Simulation summary

| Formula | Space group | Theory | r2SCAN-calculated average conduction-band effective mass parallel to the layers [m_0] |
|---|---|---|---|
| monoclinic InSb2Se4Br | C2/m, no. 12 | derived from a calculation of effective masses (r2SCAN on HSE06+D3's structure, without spin-orbit coupling) | 0.26 |